Computed values

When the reaction Ni(cyclo[CCHCHCHCH])(NO)* → Ni(NO)* + cyclo[CCHCHCHCH]* on Al/Ni-terminated NiAl(110) is calculated with r²SCAN+rVV10//rev-vdW-DF2 (remark: the same calculation in rev-vdW-DF2 missed its lab check; the barrier may be too low, as DFT didn't follow the whole path; DFT didn't follow the whole path), the activation energy (E<sub>a</sub>) relative to the adsorbed reactant state is 1.72 eV. We ran ωB97X-D3(BJ) on gaseous AlBr3(CO)⁻ (doublet, anion of: tribromo(carbonyl)aluminium) and found that its distance from the Al centre to the nearest ligand Br atom is 2.310 angstrom, its longest Al–Br distance from the central atom to a ligand is 2.321 angstrom, its r(Al-C) is 2.020 angstrom, its smallest Br–Al–Br valence angle is 109 deg, its maximum Br-Al-Br angle is 111 deg and its smallest bromine–aluminum–carbon angle is 105 deg. When P on the N site in β-Si<sub>3</sub>N<sub>4</sub> (charge +1, spin 1/2, on the N site with 3 Si at a mean 1.73 Å, about C3h symmetry, nucleus: P with 3 Si at 2.12 to 2.13 Å, part of the defect and with the most spin) is calculated with DD-PBE0 on HSE06 geometries (remark: this charge is never the stable one; the isotropic part lacks core polarization), the ³¹P isotropic hyperfine interaction a<sub>iso</sub> is 252 MHz and the ³¹P anisotropic hyperfine coupling constant b (A∥ = a + 2b) is 265 MHz. We ran r²SCAN+rVV10 on cubic zinc-blende GaN with 33.3% of the cations substituted by Mg and 16.7% by Nb (unstressed, disorder represented by a single Ga<sub>24</sub>Mg<sub>16</sub>Nb<sub>8</sub>N<sub>48</sub> quasirandom cell) and found that its Bader charge of Ga (average) is 1.62 e, its Bader charge of Nb (average) is 2.31 e, its Bader charge of Mg (average) is 1.69 e and its Bader charge of N (average) is -1.76 e. We ran ωB97X-D3(BJ) on the transition state of the gas-phase silylation Ni(CH2CHCH2)Cp + Si2H6 → Ni(SiH3)Cp + SiH3CH2CHCH2 (along the triplet reaction coordinate) and found that its interatomic distance R(Ni-C) of the cleaving bond is 2.11 angstrom, its Mayer bond index of the breaking Ni···C bond is 1.25, its Si···Si distance (breaking bond) is 2.85 angstrom, its breaking Si···Si Mayer bond order is 0.29, its interatomic distance R(Ni-Si) of the incipient bond is 2.36 angstrom and its Mayer bond index for the forming Ni-Si bond is 0.65. When an O atom (in MoO2; bonded to Mo) of the adsorbed product of the step MoO2Cl* → MoO2* + Cl* (earlier: MoO2Cl2 dissociates at its bond to Cl) on bare anatase TiO2(101) (coverage 0.86 per nm²) is calculated with r²SCAN+rVV10 (remark: the product may have lower forms), the oxygen–molybdenum bond length is 1.67 angstrom and the vertical distance above the highest heavy atom of the adsorbate-free surface is 2.9 angstrom. When a Ga atom (bonded to 4 O; 3.37 Å from the defect) at an O vacancy holding one H (charge +1; as H on metal; the missing O was bonded to 3 Ga; nearest metals Ga at 1.9 Å, Ga at 2.4 Å, Ga at 2.6 Å, Ga at 3.0 Å and Zn at 3.3 Å) in amorphous oxide of Ga and Zn in the atomic ratio 2:1 is calculated with r2SCAN meta-GGA (remark: such values missed their lab check; a learned potential made the glass; includes a lasting rearrangement of the glass), the nuclear quadrupole coupling constant C_Q of ⁷¹Ga is 21.5 MHz and the asymmetry parameter of the nuclear quadrupole interaction is 0.49. We ran r²SCAN+rVV10 on Gd-doped monoclinic HfO<sub>2</sub> (P21/c) with Gd on 6.25% of cation sites and charge-compensating vacancies on 1.56% of O sites (epitaxial constraint: polar phase (001), biaxial strain -3%, orientation of lowest energy for this phase, 1 SQS, Hf<sub>30</sub>Gd<sub>2</sub>O<sub>63</sub>) and found that its Bader charge of Gd (average) is 2.18 e, its Bader charge of Hf (average) is 2.70 e and its Bader charge of O (average) is -1.36 e.